[r2SCAN+rVV10] amorphous SiO₂ surface bearing 4.1 OH groups per nm², reaction O-H* + MoF6 → O-MoF5* + HF at a full inhibitor layer of bis(dimethylamino)dimethylsilane (bound by SiMe2(NMe2)2 + H* → SiC4H12N* + C2H7N; 2.1 per nm²), less one molecule per cell,, simulation cell cross-section 1.45 nm² (remark: not checked against measurements; its electronic state is in doubt; one patch of a glass that a learned potential made; the reference layer relaxed to a lower form; the slab has a lower form): activation energy from the adsorbed state = 0.93 eV
[HSE06-D3(BJ)//r2SCAN+rVV10 with a CCSD(T) cluster correction] H/Si(110) at a coverage of one H on every top-layer Si atom, etch step (*Si)(*SiH)2SiH + HF(g) + H2O(g) → (*Si)(*SiH)2SiF + H2(g) + H2O(g) (HF replacing H, with H2O as the proton's relay), supercell cross-section 1.25 nm² (remark: r2SCAN+rVV10 missed its lab check on barriers): activation barrier relative to the adsorbed reactants = 1.59 eV, ETS (relative to separated reactants) = 1.01 eV, transition-state energy relative to the adsorbed products = 2.19 eV